{"formula": "gaseous GeCl2(CO)", "case": "name: carbonyldichlorogermanium", "xc": "binary-encounter-Bethe (BEB) theory on Hartree-Fock orbitals with an ωB97M-V threshold", "remark": "this method missed its lab check", "σ_max (total electron-impact ionization) [Å²]": 12.0}
{"formula": "gaseous CClI3", "case": "name: chlorotriiodomethane", "xc": "binary-encounter-Bethe (BEB) theory on G0W0 levels//ωB97X-D3(BJ)", "remark": "this method missed its lab check", "σ_max (total electron-impact ionization) [Å²]": 21.8}
{"formula": "gaseous ReS3", "case": "name: rhenium trisulfide", "xc": "binary-encounter-Bethe (BEB) theory on G0W0 levels//ωB97X-D3(BJ)", "remark": "not checked against measurements", "σ_max (total electron-impact ionization) [Å²]": 16.9, "electron kinetic energy at the ionisation cross-section peak (E_peak) [eV]": 62}
{"formula": "gaseous PtCl2(PMe3)", "case": "name: dichloro(trimethylphosphine)platinum", "xc": "binary-encounter-Bethe (BEB) theory on G0W0 levels//ωB97X-D3(BJ)", "remark": "not checked against measurements", "σ_max (total electron-impact ionization) [Å²]": 27.7, "electron kinetic energy at the ionisation cross-section peak (E_peak) [eV]": 69}